r²SCAN+rVV10 run on Ca2AlO4 (I4/mmm, No. 139) finished: theoretical density = 3.57 g/cc, E_compound − E_competing phases = 81 meV atom⁻¹, E_coh = 5.82 eV atom⁻¹, density of states at the Fermi level = 0.41 per eV per atom